At the PBEsol+DMFT level, tetragonal La2Pd2PAsO2 (space group P4mm, #99) shows a largest screened d-shell local moment in the paramagnetic phase of 0.031 μB and a largest unscreened (instantaneous) d-shell local moment of 0.805 μB. At the rVV10 level, an ultrathin sheet of monoclinic ScHfTe4 (space group P2/m, #10) (3 monolayers) shows an electronic density of states near the Fermi level (within about 0.2 eV) of 0.383 states/eV per atom. According to r²SCAN+rVV10, a (11-20)-oriented rhombohedral Zr3NbN4 surface (space group R-3m, #166) (4.8-Å-thick slab) has a surface formation energy of 3.04 J/m². At the rMS-RPBEl level, a neutral H interstitial in BaCuSi (space group P4/nmm) (24-atom cell, from the pure elements) (remark: doubtful: it includes the strain energy of another functional's geometry) shows a formation energy of -0.19 eV.